Task: estimate the DFT-r2SCAN result for TiOBr [#59].
Answer: max. atomic moment 0.66 μB, volume magnetization μ0M 0.00 T and FM stabilisation energy against the most favourable competing order -12 meV per magnetic atom

Q: What does DFT-HSE06 give for Zn2NBr [#122]?
A: The mean atomic volume is 17.9 Å^3/atom.

In the lab, HfF4 (monoclinic, C2/c) shows a formation enthalpy of -461.4 kcal/mol (298 K).
Q: What does DFT-r2SCAN give for HfF4 [I4/mmm]?
A: The E_form is -3.99 eV/atom.

Task: estimate the r2SCAN+rVV10 result for SrCsF3 [#62].
Answer: ρ 4.39 g/cm3, energy relative to the most stable decomposition products 21 meV atom⁻¹ and atomization energy per atom 4.79 eV/atom

Task: estimate the DFT-PBE result for Ga7ZnZr2 [#44] (no spin).
Answer: mean atomic volume 18.0 Å^3/atom

Q: What does DFT-r2SCAN give for TiNiAs [P4/nmm]?
A: The magnetization M is 0.00 μB/atom.

Task: estimate the DFT-r2SCAN result for CoLa2O2S2 [#137].
Answer: theoretical minimum direct band gap 1.16 eV

Task: estimate the r2SCAN+rVV10 result for Cs2NaCoC6N6 [#225].
Answer: E_form -0.24 eV/atom